According to r²SCAN, Mg3Be8Al6GeSiN16 (No. 156) has a cell volume per atom of 9.0 Å3/atom.

At the r²SCAN level, PbSn2O6 (No. 136) shows a cell volume per atom of 12.7 Å3/atom.

At the r2SCAN+rVV10 level, Ba2MgO3 (No. 15) shows a cell volume per atom of 17.4 Å3/atom.

At the r²SCAN level, Hf4Co7Sn4 (No. 215) shows a cell volume per atom of 15.8 Å3/atom.